Calculated properties

Q: What does r²SCAN+rVV10 give for triclinic C11H9AuCl3N in P-1?
A: The energy separation between the two highest valence bands is 0.02 eV.

Task: estimate the DFT (r2SCAN) result for orthorhombic potassium silver oxide K3AgO2 in Pnnm.
Answer: energy separation between the two highest valence bands 0.00 eV

Q: What does r²SCAN+rVV10 give for tetragonal Na2AgBr2Cl in I4/mmm?
A: The energy separation between the two highest valence bands is 0.00 eV.

Task: estimate the DFT (r2SCAN) result for SrBPO5 in P3121.
Answer: energy separation between the two highest valence bands 0.56 eV

Task: estimate the DFT (r2SCAN) result for orthorhombic sodium calcium germanide Na2CaGe in Pmmn.
Answer: energy separation between the two highest valence bands 0.00 eV

Task: estimate the DFT (r2SCAN) result for monoclinic K3VO(CO3)(O2)2 in Cm.
Answer: energy separation between the two highest valence bands 0.20 eV

Task: estimate the r²SCAN+rVV10 result for trigonal HoYCBr2 in P3m1.
Answer: energy separation between the two highest valence bands 0.00 eV

Task: estimate the DFT (r2SCAN) result for monoclinic calcium niobium oxide Ca2Nb2O7 in C2/m.
Answer: energy separation between the two highest valence bands 0.02 eV

Q: What does r²SCAN+rVV10 give for monoclinic SbNS2F6 in C2/m?
A: The energy separation between the two highest valence bands is 0.04 eV.

Q: What does r²SCAN+rVV10 give for rhombohedral platinum titanium sulfide PtTi3S8 in R-3m?
A: The energy separation between the two highest valence bands is 0.00 eV.

Task: estimate the DFT (r2SCAN) result for rhombohedral calcium lanthanum protactinium oxide Ca2LaPaO6 in R3.
Answer: energy separation between the two highest valence bands 0.03 eV

Q: What does DFT (r2SCAN) give for SrTiTeO6 in P312?
A: The energy separation between the two highest valence bands is 0.18 eV.

Task: estimate the DFT (r2SCAN) result for tetragonal BaSrAg2Se2F2 in P4mm.
Answer: energy separation between the two highest valence bands 0.00 eV

Task: estimate the DFT (r2SCAN) result for tetragonal lanthanum magnesium oxide La2MgO4 in I4/mmm.
Answer: energy separation between the two highest valence bands 0.10 eV

Task: estimate the DFT (r2SCAN) result for trigonal rubidium silver molybdenum oxide Rb3AgMo2O8 in P-3m1.
Answer: energy separation between the two highest valence bands 0.00 eV

Task: estimate the DFT (r2SCAN) result for trigonal sodium platinum carbide Na2PtC2 in P-3m1.
Answer: energy separation between the two highest valence bands 0.00 eV

Task: estimate the r²SCAN+rVV10 result for triclinic C8H14N6S2Zn in P-1.
Answer: energy separation between the two highest valence bands 0.03 eV

Q: What does r²SCAN+rVV10 give for triclinic NH4Mg(HSO4)(SO4)·2H2O in P-1?
A: The energy separation between the two highest valence bands is 0.09 eV.

Task: estimate the r²SCAN+rVV10 result for LiCa2BiSe4 in P2/m.
Answer: energy separation between the two highest valence bands 0.00 eV

Q: What does r²SCAN+rVV10 give for tetragonal francium copper bromide FrCuBr2 in P4_2/m?
A: The energy separation between the two highest valence bands is 0.00 eV.

Q: What does r²SCAN+rVV10 give for FrNi2Se3 in R-3m?
A: The energy separation between the two highest valence bands is 0.00 eV.

Task: estimate the r²SCAN+rVV10 result for trigonal Cs2PoO3 in P321.
Answer: energy separation between the two highest valence bands 0.03 eV

Q: What does DFT (r2SCAN) give for orthorhombic Na3La2(BO3)3 in Amm2?
A: The energy separation between the two highest valence bands is 0.05 eV.

Task: estimate the r²SCAN+rVV10 result for monoclinic cesium lead copper bromide Cs2PbCu2Br6 in C2/m.
Answer: energy separation between the two highest valence bands 0.01 eV